Benchmark for Chevrel-phase TlMo6Se8

Band gap: calculated: SCAN 0.00 eV; GFN1-xTB (tight binding) 0.00 eV; WC 0.00 eV; r2SCAN meta-GGA 0.00 eV; vdW-DF-cx 0.00 eV; DFT (PBE) 0.00 eV; DFT (PBEsol) 0.00 eV | experiment: 0 eV (Chevrel, PbMo6S8 type, a metal, no gap)